Calculated properties

HfMoN2 [P-6m2], (11-20) surface, 9.0 Å film by PET-OMat-S (machine-learned potential) → surface energy 1.0 J/m2
ScGaN2(11-20) [#156], film thickness 8.4 Å by GGA-PBEsol → surface energy 1.5 J/m2
HfIr3 [Pm-3m], (111) surface, 4.5 Å film by GGA-PBE (remark: doubtful: it includes the strain energy of another functional's geometry) → surface energy 2.3 J/m2
InGa2AlSb4(11-20) [#160], film thickness 8.8 Å by r2SCAN+rVV10 (remark: doubtful: it includes the strain energy of another functional's geometry) → surface energy 0.6 J/m2
CoSbS(001) [#198], film thickness 8.8 Å by LAK (remark: doubtful: it includes the strain energy of another functional's geometry) → surface energy 0.8 J/m2
β-GaN(110), film thickness 9.6 Å by Tersoff (force field) → surface energy 2.0 J/m2
half-Heusler NbCoSn(110), film thickness 8.3 Å by GGA-PBEsol → surface energy 2.3 J/m2
Ru2CoNi(110) [#47], film thickness 6.3 Å by GGA-PBEsol → surface energy 2.4 J/m2
Na2HgO2 [I4/mmm], (110) surface, 7.4 Å film by vdW-DF-cx (remark: doubtful: it includes the strain energy of another functional's geometry) → surface energy 0.5 J/m2
GaAlSb2 [R3m], (11-20) surface, 6.5 Å film by GGA-PBE (remark: doubtful: it includes the strain energy of another functional's geometry) → surface energy 0.5 J/m2
AgO(101) [#131], film thickness 5.6 Å by r2SCAN+D3(BJ) (remark: doubtful: it includes the strain energy of another functional's geometry) → surface energy 0.7 J/m2
Al5P3As2 [R3m], (11-20) surface, 3.9 Å film by PET-OMat-S+D3(BJ) (machine-learned potential) → surface energy 0.9 J/m2
OsSnS [Pmn21], (100) surface, 4.6 Å film by GGA-PBEsol → surface energy 1.6 J/m2
Au6Cu(11-20) [#166], film thickness 5.8 Å by GGA-PBE → surface energy 0.9 J/m2
Mo2CoS4 [C2/m], (010) surface, 8.0 Å film by r²SCAN → surface energy 1.0 J/m2
CaFCl(11-20) [#194], film thickness 5.9 Å by revPBE (remark: doubtful: it includes the strain energy of another functional's geometry) → surface energy 0.4 J/m2
HfSiO4(100) [#31], film thickness 6.0 Å by r²SCAN (remark: doubtful: it includes the strain energy of another functional's geometry) → surface energy 0.6 J/m2
BNbO4(110) [#141], film thickness 8.8 Å by MACE-MPA-0 (machine-learned potential) → surface energy 1.2 J/m2
InGaPAs(11-20) [#156], film thickness 8.1 Å by PBE+D4 (remark: doubtful: it includes the strain energy of another functional's geometry) → surface energy 0.6 J/m2
FeAsS [P21/c], (010) surface, 11.2 Å film by MACE-MPA-0 (machine-learned potential) → surface energy 1.1 J/m2
hcp Ag(0001) [#194], film thickness 11.8 Å by GGA-PBE (remark: doubtful: it includes the strain energy of another functional's geometry) → surface energy 0.7 J/m2; vs measured: Ag (Fm-3m): mean surface energy 1.14 J/m²
HfMoCN(11-20) [#156], film thickness 5.9 Å by MACE-MPA-0 (machine-learned potential) → surface energy 2.0 J/m2
Mg4CdO5 [Immm], (010) surface, 6.6 Å film by GGA-PBE → surface energy 0.7 J/m2
Cu2As(001) [#129], film thickness 11.9 Å by LDA (VWN) (remark: doubtful: it includes the strain energy of another functional's geometry) → surface energy 1.0 J/m2
zinc-blende CdS(110), film thickness 8.3 Å by Stillinger-Weber (force field) → surface energy 0.9 J/m2
PtNiGeSi(010) [#11], film thickness 3.6 Å by PET-OMat-S (machine-learned potential) → surface energy 0.9 J/m2
AlSb(110), film thickness 13.2 Å by r²SCAN → surface energy 0.7 J/m2
L12 Au3Ni(111), film thickness 9.2 Å by EAM (force field) → surface energy 1.0 J/m2
NiPt(11-20) [#187], film thickness 8.0 Å by GGA-PBEsol → surface energy 2.3 J/m2
InGaPSb(11-20) [#160], film thickness 8.6 Å by PET-OMAD-S (machine-learned potential) → surface energy 0.3 J/m2
wurtzite MgS(10-10), film thickness 3.5 Å by LDA → surface energy 0.5 J/m2
Cu2SnBi(11-20) [#187], film thickness 8.5 Å by GGA-PBE (remark: doubtful: it includes the strain energy of another functional's geometry) → surface energy 0.6 J/m2